First-principles data

| formula | symmetry | method | theoretical band gap Eg [eV] |
|---|---|---|---|
| tetragonal RuPt2 | I4/mmm | MS0 | 0.0 |